First-principles data

| Formula | Case | Method | Remark | Initial-state O 1s binding-energy shift (relative to its element's mean in the defect-free film) [eV] | Initial-state O 1s binding-energy shift (relative to the same atom without the defect) [eV] |
|---|---|---|---|---|---|
| a-InGaZnO4 | O atom (bonded to 1 Ga and 2 Zn; 3.12 Å from the defect) at an O vacancy holding one H (charge -1; as H on metal; the missing O was bonded to 2 Ga and 2 Zn; nearest metals Zn at 2.0 Å, Ga at 2.0 Å, Zn at 2.0 Å, Ga at 2.4 Å and Zn at 3.3 Å) | r²SCAN | not checked against measurements; a learned potential made the glass; metals trap two of the electrons, and in HSE06 such forms are almost never as stable as charge +1; without the cell's charged background, about 0.2 eV higher per unit of positive charge; with the core hole its sign may differ | 0.38 | 0.01 |